AlB3P2Sb2 (space group Cmm2, No. 35), at 12 GPa | DFT (r2SCAN) | longest distance from P to its first shell of neighbours: 2.223 Å | change in volume: -9.169 %
Cu2HgSiSe3S (space group Cm, No. 8) | PET-MAD-S 1.6 (machine-learned potential) | energy of formation: -0.39 eV per atom
LaBr2 (lanthanum(II) bromide) (space group R3m, No. 160), +2.4% biaxial strain in the (0001) plane, other dimensions held | vdW-DF3-opt1 (remark: doubtful: the average over energy may be far from the value at the Fermi level itself, and can even change the other way) | density of states within about 0.2 eV of the Fermi level: 1.519 states/eV per atom
Ga4AlP4As (space group Imm2, No. 44), +1.6% biaxial strain in the (010) plane | GFN1-xTB (tight binding) | volume: 23.0 Å³ per atom
KRb3In4Pb2Sn2 (space group I4mm, No. 107) | r2SCAN+rVV10 | energy of mixing from Rb2In2PbSn and K2In2PbSn in the P4mm structure: 1.241 meV/atom
Ge4SnSi2C (space group Pm, No. 6) | r2SCAN+SOC | volume: 20.2 Å³ per atom
Co2Ni3Ag (space group P4/mmm, No. 123), -1.5% biaxial strain in the (001) plane | hybrid DFT (HSE06) | density of states within about 0.2 eV of the Fermi level: 0.347 states/eV per atom | spin polarisation near the Fermi level: -38.81 % | largest spin moment on one atom: 2.079 μB | mean in-plane stress, positive in tension: -5.061 GPa
In3GaAsPSb2 (space group Cm, No. 8), -1% biaxial strain in the (001) plane | DFT (PBEsol) (remark: without LO-TO splitting) | top optical phonon: 335 cm⁻¹
ZrNb2C (space group Cmmm, No. 65) | SG4 | volume: 15.9 Å³ per atom
Ti6TaSiC4 (space group P-6m2, No. 187) | DFT (r2SCAN) | density of states within about 0.4 eV of the Fermi level: 0.442 states/eV per atom
CaGe2O5 (space group P-1, No. 2), +2% biaxial strain in the (100) plane | hybrid DFT (HSE06) (remark: without LO-TO splitting) | top optical phonon: 857 cm⁻¹
ScGe2InSeS4 (space group Cm, No. 8) | DFT (r2SCAN) (remark: doubtful) | hole mass (harmonic mean over directions): 0.351 m_e